Computed values

| compound | case | method | remark | log10(R_Mo(110)/R_SiO2) for uptake at 250 °C | log10(R_Mo(110)/R_SiO2) for uptake at 350 °C |
|---|---|---|---|---|---|
| bare Mo(110) versus amorphous SiO2 with 4.1 OH per nm² | initial uptake of bis(acetylacetonato)dicarbonylruthenium with no inhibitor, precursor at 10 Pa | transition-state theory on optB88-vdW//r²SCAN+rVV10 (no better than guessing on published processes) | r2SCAN+rVV10 missed its lab check on sticking probabilities; first steps on ideal surfaces, not a film's selectivity; one patch of a glass that a learned potential made; the slab has a lower form; this approach missed its lab check on selectivity; uptake on Mo(110) may be too high; uptake on SiO2 is rough | 9.8 | 8.8 |